DFT results

1. elementary step Mo(NH₂)F₅* → Mo(NH)F₅* + H* on β-Mo₂N(001) (Mo/N termination): rev-vdW-DF2 N-H distance in the transition state (breaking bond) 1.40 Å, magnitude of the transition state's imaginary frequency (rigid slab) 1319 cm-1, net Bader charge on the adsorbate in the transition state -1.59 e, zero-point correction to the forward barrier -0.20 eV
2. a-InGaZnO (In:Ga:Zn = 1:4:1), O atom (neighbours Ga at 1.87 Å (which has 4 O), Zn at 2.18 Å (4 O), Ga at 2.23 Å (4 O), In at 2.25 Å (6 O); 2.93 Å from the defect) at an O vacancy (charge +1; the missing O was bonded to 1 Ga and 2 Zn; nearest metals Zn at 1.6 Å, Ga at 2.0 Å, Zn at 2.2 Å, Ga at 3.2 Å and In at 3.6 Å): DFT-r2SCAN (remark: a learned potential made the glass; this form is never the stable one in HSE06) net s spin on the atom (in its PAW sphere) 0.004 electrons, net p spin on the atom (in its PAW sphere) 0.057 electrons
3. single gas-phase pair of neutral Xe and Ba atoms, lowest electronic state found, head-on collision, vs. center-of-mass energy: scalar-relativistic LDA (remark: not checked against measurements) distance of closest approach (at 1 eV) 2.755 Å, distance of closest approach (at 3 eV) 2.450 Å, distance of closest approach (at 10 eV) 2.095 Å, distance of closest approach (at 30 eV) 1.758 Å, distance of closest approach (at 100 eV) 1.372 Å, distance of closest approach (at 300 eV) 1.041 Å
4. vitreous Si₂N₂O, reaction Si-N + H2 → Si-H + H-N of one molecule with one Si-N bond, one typical site, r(Si–N) = 1.75 Å, CN of attacked Si = 1 O + 3 N, CN of leaving N = 3 Si, θ(Si–N–Si) = 119°, 132° from the reacting bond: transition-state theory on r²SCAN+rVV10 (remark: not checked against measurements; a learned potential made the glass; other bonds change too; may be several orders of magnitude too high; the highest of 2 saddles; no tunnelling or back reaction) log10 of the rate constant in s⁻¹ (once the molecule is beside the bond, 25 °C) -29.1, log10 of the rate per bond in s⁻¹ (in equilibrium with the gas at 1 bar, 25 °C) -44.2
5. cuprite (cuprous oxide): r²SCAN+rVV10//rev-vdW-DF2 (remark: not checked against measurements) harmonic enthalpy of formation at 298 K (from solid Cu and O2 gas at 1 bar) -0.483 eV/atom
6. acidic Si–O hydrolysis by H₃O⁺(aq) in borosilicate glass modeled as the SiF₃–OB(OH)₂ cluster, 1 M etchant, 3 more waters treated explicitly, associative channel: ωB97M-V/SMD//B3LYP-D4 (remark: this method missed its lab check; no saddle was found, so a constrained structure stands in for it; probably too high, as the hydronium must stay beside the bond) Gibbs energy of the first transition state relative to the separated reactants (Si-O forms, 25 °C) 44.8 kJ/mol
7. β-silicon nitride in P6₃/m, vacant nitrogen site complexed with oxygen incorporated on the nitrogen sublattice, charge -1, spin 1/2, on the N site with 3 Si at a mean 1.73 Å and the N site with 3 Si at a mean 1.74 Å, about Cs symmetry, nucleus: N with 3 Si at 1.68 to 1.73 Å, 3.23 Å from the atom with the most spin, mean of 2 alike: DFT-HSE06 net p spin on the atom (in its PAW sphere) 0.002 electrons
8. dimerized Si(100) slab (2×1 reconstruction, one terminal H per dimer atom), band of the skeletal bend at N bonded to two C and Hf (mixed with the skeletal bend at Hf bonded to five C, two N and Si; motion of the slab's own bonds; 2 modes per cell) at the reacting site after the step Si-H* + HfCp(NMe2)3 → Si-Hf(C5H5)(NMe2)2* + HNMe2, cell covering 1.2 square nanometres: rev-vdW-DF2 (remark: not checked against measurements; the product may have lower forms; less sure, as it couples to atoms that were held) infrared intensity (per cell, field normal to the surface) 2.3 km/mol